Simulation summary

* monoclinic ZrO<sub>2</sub> (#14), (La<sub>Zr</sub> + Ga<sub>Zr</sub>) complex, charge -1, spin 1/2, about C1 symmetry, nucleus: O with 1 O at 2.12 Å and 3 Zr at 2.14 to 2.18 Å, with the most spin: HSE06 (remark: this charge is never the stable one) ¹⁷O A<sub>iso</sub> -73.0 MHz, anisotropic ¹⁷O hyperfine coupling constant b (A∥ = a + 2b) -82.3 MHz, ¹⁷O C<sub>Q</sub> -7.16 MHz, η 0.19, net spin within the atom's Voronoi cell 0.503 electrons, s-projected spin magnetization within the atom's PAW sphere 0.012 electrons
* ordered Hf<sub>0.5</sub>Zr<sub>0.5</sub>O<sub>2</sub> (#7), (N<sub>O</sub> + N<sub>O</sub>) complex, polar orthorhombic phase, Hf and Zr in alternate (001) planes, charge +1, spin 1/2, on the O site with 1 Hf and 2 Zr at a mean 2.11 Å and the O site with 1 Hf and 2 Zr at a mean 2.11 Å, about C1 symmetry, nucleus: O with 2 Zr at 2.11 to 2.34 Å and 2 Hf at 2.14 to 2.16 Å, 2.53 Å from the atom with the most spin: DD-PBE0 on HSE06 geometries ¹⁷O A<sub>iso</sub> -4.98 MHz, anisotropic ¹⁷O hyperfine coupling constant b (A∥ = a + 2b) -1.64 MHz, ¹⁷O C<sub>Q</sub> -1.33 MHz, net spin within the atom's Voronoi cell 0.008 electrons
* zircon-type HfSiO<sub>4</sub>, (P<sub>Si</sub> + F<sub>O</sub>) complex, charge -1, spin 1/2, about C1 symmetry, nucleus: O with 1 Si at 1.66 Å and 2 Hf at 2.07 to 2.28 Å, 2.87 Å from the atom with the most spin: HSE06 (remark: this charge is never the stable one) ¹⁷O A<sub>iso</sub> -12.8 MHz, anisotropic ¹⁷O hyperfine coupling constant b (A∥ = a + 2b) -1.91 MHz, ¹⁷O C<sub>Q</sub> 3.24 MHz, η 0.81, net spin within the atom's Voronoi cell 0.015 electrons, s-projected spin magnetization within the atom's PAW sphere 0.001 electrons
* baddeleyite-type HfO<sub>2</sub>, point defect Os<sub>Hf</sub>, charge 0, spin 1, about C1 symmetry, nucleus: O with 1 Os at 2.01 Å and 2 Hf at 2.11 to 2.16 Å, 2.01 Å from the atom with the most spin: DD-PBE0 on HSE06 geometries ¹⁷O A<sub>iso</sub> -1.79 MHz, anisotropic ¹⁷O hyperfine coupling constant b (A∥ = a + 2b) -6.32 MHz, ¹⁷O C<sub>Q</sub> -4.60 MHz, net spin within the atom's Voronoi cell 0.089 electrons
* theta-Al<sub>2</sub>O<sub>3</sub>, (H<sub>i</sub> + Ga<sub>Al</sub>) complex, charge 0, spin 1/2, on the Al site with 4 O at a mean 1.77 Å, about C1 symmetry, nucleus: O with 2 Al at 1.75 to 1.82 Å and 1 Ga at 1.83 Å, 2.52 Å from the atom with the most spin: DD-PBE0 on HSE06 geometries (remark: this charge is never the stable one) ¹⁷O A<sub>iso</sub> -40.5 MHz, anisotropic ¹⁷O hyperfine coupling constant b (A∥ = a + 2b) -8.04 MHz, ¹⁷O C<sub>Q</sub> 4.60 MHz, net spin within the atom's Voronoi cell 0.046 electrons
* bixbyite Y<sub>2</sub>O<sub>3</sub>, (V<sub>O</sub> + Zr<sub>Y</sub>) complex, charge 0, spin 1/2, on the Y site with 6 O at a mean 2.28 Å, about C1 symmetry, nucleus: O with 4 Y at 2.26 to 2.31 Å, 5.73 Å from the atom with the most spin: r2SCAN on HSE06 geometries (remark: in a test radical the isotropic part was over 25% off the all-electron value) ¹⁷O A<sub>iso</sub> -9.63 MHz, anisotropic ¹⁷O hyperfine coupling constant b (A∥ = a + 2b) -1.90 MHz
* MgO (#225), point defect Ti<sub>Mg</sub>, charge +1, spin 1/2, about D4h symmetry, nucleus: O with 6 Mg at 2.08 to 2.11 Å, 4.7 Å from the atom with the most spin, mean of 8 alike: DD-PBE0 on HSE06 geometries ¹⁷O A<sub>iso</sub> -0.37 MHz, anisotropic ¹⁷O hyperfine coupling constant b (A∥ = a + 2b) -0.17 MHz, ¹⁷O C<sub>Q</sub> -0.04 MHz, net spin within the atom's Voronoi cell 0.000 electrons
* rutile GeO<sub>2</sub> (#136), point defect Cu<sub>Ge</sub>, charge 0, spin 3/2, about Cs symmetry, nucleus: O with 2 Ge at 1.85 Å and 1 Cu at 1.95 Å, 1.95 Å from the atom with the most spin, mean of 2 alike: PBEsol on HSE06 geometries (remark: not a gapped ground state in this method) ¹⁷O A<sub>iso</sub> -27.9 MHz, anisotropic ¹⁷O hyperfine coupling constant b (A∥ = a + 2b) -6.32 MHz, ¹⁷O C<sub>Q</sub> 7.92 MHz, net spin within the atom's Voronoi cell 0.144 electrons